Simulation summary

At the PBEsol level, wurtzite BP [P6$_{3}$mc, hexagonal] shows an electron effective mass of 0.34 m_e. In the lab, BP (zincblende, F-43m) shows an electron mass of 0.67 m_e (300 K).